Calculated properties

When tetragonal Au2InSn3 in P-4m2 is calculated with r2SCAN meta-GGA, the out-of-plane (c-axis) ρλ product is 13.23 10⁻¹⁶ Ω m².
We ran r2SCAN meta-GGA on V2CPb in P63/mmc (on the lattice of V2CSn) and found that its lowest ω_opt(Γ) (< 0 if imaginary) is 53.52 cm-1.
We ran DFT-LDA on rhombohedral CdZn3Se3Te in R3m and found that its ΔE_f is -0.56 eV atom⁻¹.
When Mg4CuGa in I422 (+1.5% biaxial strain in the (100) plane) is calculated with HSE06 hybrid DFT (remark: doubtful), the E(ε) − E(0) is 0.931 meV per atom.
We ran PET-OMat-S (machine-learned potential) on CdHgZn2Te4 in I-4 and found that its lowest ω_opt(Γ) (< 0 if imaginary) is 33.80 cm-1, its lattice thermal conductivity at room temperature, averaged over x, y and z is 2.077 W/m-K, its in-plane (⊥ c) lattice thermal conductivity at room temperature is 2.192 W/m-K, its c-axis lattice thermal conductivity at room temperature is 1.847 W/m-K and its isotopically pure lattice thermal conductivity κ_pure at room temperature, averaged over x, y and z is 2.095 W/m-K.
When NaBrF4 in I-4 is calculated with HSE12, the theoretical minimum direct band gap is 5.865 eV.
We ran HSE06 hybrid DFT on alpha-bismuth iron oxide (ε_biax = -1% in the (0001) plane) and found that its lowest ω_opt(Γ) (< 0 if imaginary) is 80.67 cm-1.
We ran r2SCAN meta-GGA on orthorhombic RaMg2SeS2 in Immm and found that its ε(0) is 14.7.
When rhombohedral K3AuC4N4 in R3c is calculated with DFT (PBEsol), the lowest ω_opt(Γ) (< 0 if imaginary) is 33.06 cm-1, the average high-frequency dielectric constant is 2.686, the zero-frequency electronic refractive index (directional average) is 1.639 and the signed birefringence (n_ε − n_ω) is -0.017.
When monoclinic CrCuSe4 in P2/m (at the lattice parameters of CrAuSe4) is calculated with PBEsol+DMFT, the theoretical band gap E_g is 0.00 eV.
When Hf2N2S in I4/mmm is calculated with DFT (PBEsol), the volume per atom is 19.7 Å3/atom.
We ran DFT (PBEsol) on trigonal MgScTa in P3m1 and found that its elastic stiffness c13 is 30.22 GPa, its elastic stiffness c33 is 179.4 GPa, its elastic stiffness c44 is 32.36 GPa, its intraband plasma frequency ω_p (isotropic average) is 2.902 eV, its intraband plasma energy for polarisation parallel to the basal plane is 3.409 eV and its free-carrier plasma energy in the c direction is 1.423 eV.